DFT results

DFT (PBEsol) predicts that the Al solute atom at the (110) surface of W (space group Im$\bar{3}$m) (unreconstructed, with the step along [1-11], on the vicinal (5 4 -1) surface with terraces 11.6 Å wide, one Al per 8.2 Å of step, with Al in place of a top-layer W atom in the terrace's middle) (remark: converged only to about 0.04 eV) has a change in the work function from the clean surface's of -0.01 eV. DFT (PBEsol) gives the solute In on the (111) surface of Co (space group Fm-3m) (unreconstructed, with the B step (close-packed, with a triangular microfacet), on the vicinal (332) surface with terraces 11.3 Å wide, one In per 7.3 Å of step, with In in place of a step-edge Co atom) (remark: converged only to about 0.04 eV) a change in the work function from the clean surface's of -0.04 eV.